Simulation summary

crystal	space group	case	method	remark	result
HBiSe2O6	Cmc21	nanosheet, 2 ML	HSE06+D3(BJ)	doubtful	CBM depth below vacuum 2.45 eV
Sc4HfN4	R-3m	(10-11) surface plane, d_slab = 11.0 Å	optB88-vdW	-	work function φ 3.58 eV